At the rev-vdW-DF2 level, CO2 adsorbed on Cu(111) (remark: this method missed its lab check on binding energies) shows an adsorption free energy in the harmonic approximation at 200 °C and 10 Pa of 0.80 eV, an adsorption free energy in the harmonic approximation at 300 °C and 10 Pa of 0.99 eV and an adsorption free energy in the harmonic approximation at 400 °C and 10 Pa of 1.17 eV.
At the RPBE//rev-vdW-DF2 level, SiBr3Cl adsorbed on Mo/Si-terminated tetragonal MoSi2(110) (remark: the same calculation in rev-vdW-DF2 missed its lab check on binding energies) shows an adsorption free energy in the harmonic approximation at 200 °C and 10 Pa of 0.37 eV, an adsorption free energy in the harmonic approximation at 300 °C and 10 Pa of 0.63 eV and an adsorption free energy in the harmonic approximation at 400 °C and 10 Pa of 0.88 eV.
At the RPBE//rev-vdW-DF2 level, AlHCl2 adsorbed on Al-terminated RuAl(100) (remark: the same calculation in rev-vdW-DF2 missed its lab check on binding energies) shows an adsorption free energy in the harmonic approximation at 200 °C and 10 Pa of -0.48 eV, an adsorption free energy in the harmonic approximation at 300 °C and 10 Pa of -0.21 eV and an adsorption free energy in the harmonic approximation at 400 °C and 10 Pa of 0.06 eV.
At the rev-vdW-DF2 level, Al(CH3CH(CH2)CH3)2Cp(ads) on aluminum/cobalt-terminated CoAl(110) (remark: this method missed its lab check on binding energies) shows an adsorption free energy in the harmonic approximation at 200 °C and 10 Pa of -1.43 eV, an adsorption free energy in the harmonic approximation at 300 °C and 10 Pa of -1.09 eV and an adsorption free energy in the harmonic approximation at 400 °C and 10 Pa of -0.74 eV.
According to RPBE//rev-vdW-DF2, AlBr3 adspecies on the Al termination of Al3Ta(110) (remark: the same calculation in rev-vdW-DF2 missed its lab check on binding energies) has an adsorption free energy in the harmonic approximation at 200 °C and 10 Pa of -0.17 eV, an adsorption free energy in the harmonic approximation at 300 °C and 10 Pa of 0.09 eV and an adsorption free energy in the harmonic approximation at 400 °C and 10 Pa of 0.35 eV.
At the optB88-vdW//rev-vdW-DF2 level, CO adsorbed on W(110) (remark: the same calculation in rev-vdW-DF2 missed its lab check on binding energies) shows an adsorption free energy in the harmonic approximation at 200 °C and 10 Pa of -0.77 eV, an adsorption free energy in the harmonic approximation at 300 °C and 10 Pa of -0.53 eV and an adsorption free energy in the harmonic approximation at 400 °C and 10 Pa of -0.29 eV.
At the r2SCAN+rVV10//rev-vdW-DF2 level, the Al(CH3)I2 adsorbate on Mo(110) (remark: the same calculation in rev-vdW-DF2 missed its lab check on binding energies; a bond is so stretched that an adsorbate may be little more than its pieces; a pose with a barely broken bond is lower; some starts fell apart, so it may be short-lived) shows an adsorption free energy in the harmonic approximation at 200 °C and 10 Pa of -3.16 eV, an adsorption free energy in the harmonic approximation at 300 °C and 10 Pa of -2.88 eV and an adsorption free energy in the harmonic approximation at 400 °C and 10 Pa of -2.61 eV.
According to r2SCAN+rVV10//rev-vdW-DF2, Ti(N(CH3)2)3Cp adsorbed on N/Ti-terminated TiN(100) (remark: the same calculation in rev-vdW-DF2 missed its lab check on binding energies) has an adsorption free energy in the harmonic approximation at 200 °C and 10 Pa of 0.39 eV, an adsorption free energy in the harmonic approximation at 300 °C and 10 Pa of 0.70 eV and an adsorption free energy in the harmonic approximation at 400 °C and 10 Pa of 1.00 eV.